Simulation summary

When a Mo-on-Au substitution (Mo_Au) in A15 AuTi3 (1 of 8 replaced) is calculated with OFR2, the average DOS within approximately ±0.4 eV of the Fermi level is 1.218 states/eV per atom.
We ran TASK on an As-on-Al substitution (As_Al) in B2 AlCo (space group Pm-3m, #221) (12.5% As-doped) and found that its average DOS within approximately ±0.4 eV of the Fermi level is 0.390 states/eV per atom, its degree of spin polarisation around EF is 50.27 %, its total spin magnetic moment of the cell is 3.104 μB and its highest spin magnetic moment among all atomic sites is 0.482 μB.
When a neutral vacancy on the N sublattice (V_N) (next to 3 Mo and 1 W) in MoN6Ta2W3 (space group P3m1, #156) (48-atom supercell) is calculated with r2SCAN+SOC, the average DOS within approximately ±0.4 eV of the Fermi level is 0.525 states/eV per atom.
When Fe substituting for Mo (site 1 of 2) in delta-MoN (space group P63mc) (1 in 16) is calculated with HSE06, the average DOS within approximately ±0.4 eV of the Fermi level is 0.249 states/eV per atom, the degree of spin polarisation around EF is -6.33 %, the total spin magnetic moment of the cell is 1.188 μB and the highest spin magnetic moment among all atomic sites is 3.365 μB.
We ran HLE17 on an Ir-on-Co substitution (Ir_Co) in L12 Co3V (1 of 24 replaced) and found that its average DOS within approximately ±0.4 eV of the Fermi level is 1.025 states/eV per atom.
We ran HSEsol on a neutral Ni-on-Co antisite (Ni_Co) (next to 4 B, 3 Co, 5 Fe and 3 Ni) in B4Co4Fe3Ni (space group Cmm2, #35) (36-atom supercell) and found that its average DOS within approximately ±0.4 eV of the Fermi level is 0.234 states/eV per atom, its degree of spin polarisation around EF is -3.19 %, its total spin magnetic moment of the cell is 42.3 μB and its highest spin magnetic moment among all atomic sites is 2.956 μB.
When θ-TaN (space group P-6m2) is calculated with AM05, the average DOS within approximately ±0.4 eV of the Fermi level is 0.063 states/eV per atom.
When a neutral vacancy on the Al sublattice (V_Al) in AlCaF6 (space group Fm-3m, #225) (32-atom supercell) is calculated with LDA, the average DOS within approximately ±0.4 eV of the Fermi level is 1.345 states/eV per atom.